DFT results

1. Cu₂BeSiTe₄ in I-4, no. 82: MPB, on r²SCAN with the gap of HSE06 least pitch of two waveguides at 1310 nm 972 nm